Calculated properties

Crystal  Symmetry  Functional  Signed distance to the hull of all other phases (positive above) [meV/atom]
NaOH·H2O  Pbca  r2SCAN+rVV10  -13